Simulation summary

formula  symmetry  system  method  remark  result
H at a regular Si–Si bond near the interface of SiO$_2$ on Si$_{0.75}$Ge$_{0.25}$(001) held at the Si lattice constant by strain  -  1.5 Å into the Si0.75Ge0.25 from interface 1  r²SCAN  one site in one model; the passivant doesn't stay bonded at the defect; the defect moves or rebonds away from this site; not checked against measurements  binding energy E$_b$ referenced to an isolated H atom, positive for a bound state, with the defect charge unchanged at 0 2.13 eV; binding energy relative to an isolated H atom (positive if bound) with the Fermi level at the valence band maximum of Si$_{0.75}$Ge$_{0.25}$ 2.13 eV; E$_{bind}$(H) (isolated-atom reference, exothermic positive, E$_F$ at midgap of Si$_{0.75}$Ge$_{0.25}$) 2.13 eV; energy gain on capture of a neutral H atom from vacuum (Fermi level at the Si$_{0.75}$Ge$_{0.25}$ conduction-band minimum, positive if exothermic) 2.20 eV
metathesis reaction SiHCl$_3$ + Ga(CH$_3$)$_3$ → SiHCl$_2$CH$_3$ + Ga(CH$_3$)$_2$Cl in the gas phase  -  -  transition-state theory with Eckart tunneling on r²SCAN-D4//ωB97X-D3(BJ)  not checked against measurements  log₁₀ of the rate coefficient in cm³ molecule⁻¹ s⁻¹ at 100 °C in the high-pressure limit -27.9; log₁₀ of the rate coefficient in cm³ molecule⁻¹ s⁻¹ at 200 °C in the high-pressure limit -25.2; log₁₀ of the rate coefficient in cm³ molecule⁻¹ s⁻¹ at 300 °C in the high-pressure limit -23.5; log₁₀ of the rate coefficient in cm³ molecule⁻¹ s⁻¹ at 400 °C in the high-pressure limit -22.2
amorphous indium gallium zinc oxide with an atomic ratio of In:Ga:Zn = 1:3:6  -  Zn atom (bonded to 4 O; 1.98 Å from the defect) at an O vacancy (charge +2; the missing O was bonded to 1 In and 3 Zn; nearest metals Zn at 2.0 Å, Zn at 2.0 Å, In at 2.4 Å, Zn at 2.5 Å and Zn at 2.9 Å)  r²SCAN  such values missed their lab check; a learned potential made the glass  QCC C_Q for Zn-67 26.3 MHz; quadrupole asymmetry parameter η 0.21
SiMe2Cl2 adsorbed on bare monoclinic ZrO2(-111)  -  coverage 0.75 per nm², intact  r²SCAN+rVV10  not checked against measurements; at best metastable, as a reacted form is lower in r2SCAN+rVV10  E$_{ads}$ (negative for stable adsorption) -0.87 eV
initially bare W(110), then modified (added H: 21.2 per nm²)  -  recoil ejection of WH from the surface, kick along the outward normal to the group WH as a whole with ligands that it shared with its neighbours, which has 10 W-W, 3 W-H and 1 H-W bonds to the surface and whose W lies 1.21 Å below the highest atom, 0.85 nm² cell at 0 K, one trajectory after a recoil of 10.95 eV, the departing fragment being the kicked atoms with any ligands that hung on them, less any that have broken away  r²SCAN molecular dynamics  -  perpendicular kinetic energy of the ejecting fragment, t = 16.19 fs 9.43 eV; perpendicular kinetic energy of the ejecting fragment, t = 33.79 fs 7.71 eV; perpendicular kinetic energy of the ejecting fragment, t = 51.39 fs 6.13 eV; perpendicular kinetic energy of the ejecting fragment, t = 73.39 fs 4.44 eV; perpendicular kinetic energy of the ejecting fragment, t = 97.59 fs 2.74 eV; perpendicular kinetic energy of the ejecting fragment, t = 134.99 fs 1.02 eV
amorphous indium gallium zinc oxide with an atomic ratio of In:Ga:Zn = 5:1:6  -  Zn atom (bonded to 4 O; 3.75 Å from the defect) at an O vacancy with one H 2.7 Å away (charge -1; as H on metal; the missing O was bonded to 1 In, 1 Ga and 1 Zn; the metals nearest to the vacant site are Ga at 1.6 Å, Zn at 1.7 Å, In at 2.3 Å, Zn at 3.2 Å and Zn at 3.7 Å)  r²SCAN  not checked against measurements; a learned potential made the glass; it may ionize in a larger cell; metals trap two of the electrons, and in HSE06 such forms are almost never as stable as charge +1; without the cell's charged background, about 0.2 eV higher per unit of positive charge; with the core hole its sign may differ  initial-state Zn 1s core-level shift (CLS) from the mean Zn binding energy in the defect-free film 0.00 eV; defect-induced initial-state shift in the Zn 1s binding energy of the same atom -0.13 eV
bare Cu(111)  -  adsorbed product of the step MoO2Cl2 → MoOCl2* + O*, coverage 1.14 per nm²  r²SCAN on r²SCAN+rVV10 geometries  not fully relaxed in its magnetic state; the product may have lower forms  post-adsorption work function φ 5.09 eV
4H-SiC (P63mc) with Tl on 1.56% of the C sites (7.6×10²⁰ cm⁻³)  -  periodic array of neutral dopants, site beside 4 Si (hexagonal), at the undoped r2SCAN lattice, site symmetry 3m, no spin-orbit coupling  LAK on r²SCAN geometries  not checked against measurements; another form is close in energy, and other methods may prefer it  hole–dopant scattering potential (rms matrix element × cell volume) for states 0.59 Å⁻¹ apart and 0.14 eV from the band edge 110 eV Å³
reaction Al(N(CH3)2)3* → Al(N(CH3)2)2* + N(CH3)2* on Al-terminated RuAl(100) precovered with 1.9 acac per nm²  -  1.61 nm² cell, acac: acetylacetonate  harmonic transition-state theory on r²SCAN+rVV10//rev-vdW-DF2  the same calculation in rev-vdW-DF2 missed its lab check on clean surfaces' barriers; the barrier may be far too high, as the path may not begin at the reactant's lowest pose; the layer rearranges into a higher form than its reference, and a lower one may exist; may be too fast, as any rise to the separated fragments isn't counted  base-10 logarithm of the forward reaction rate constant in s⁻¹ at 200 °C 1.9; base-10 logarithm of the forward reaction rate constant in s⁻¹ at 300 °C 4.1; base-10 logarithm of the forward reaction rate constant in s⁻¹ at 400 °C 5.6; log10(s$_r$) at 300 °C, with s$_r$ the reactive sticking coefficient without blocking by the layer 0.0
2×1-reconstructed Ge(001), otherwise H-terminated  -  reaction I* + H* → HI(g) (recombinative desorption) at neighbouring atoms of two dimers in one row (Ge-I and Sn-H), 2.56 nm² cell  HSE06-D3(BJ)//r²SCAN+rVV10 with a ωB97M-V cluster correction  not checked against measurements  E$_{rxn}$ to fully separated products 2.42 eV
cleavage of the Si–N bond by H$_3$PO$_4$ in water for the SiF$_3$-NHSi(CH$_3$)$_3$ cluster model of SiCN  -  3 further explicit waters, etchant at 1 mol/L, associative path  ωB97M-V/C-PCM//B3LYP-D4  this method missed its lab check; rough, as its top isn't a saddle; ωB97M-V's Si-N barriers are far below those from measured etch rates  Gibbs free energy of activation ΔG‡ at 25 °C for the greatest climb from the reactants or any previously reached minimum 68.0 kJ/mol; log10 k (Eyring, per bond, k in s⁻¹, 25 °C, 1 M etchant) 0.9
Al$_3$Ir  P6$_3$/mmc, No. 194  freestanding NW (wire axis ∥ [2-1-10], D = 1.35 nm), 40 atoms per repeat, as Al30Ir10, 300 K, current along the wire, by projection on atomic spheres  r²SCAN  -  G$_{undercoordinated}$/G$_{total}$ (ballistic) 68.0 %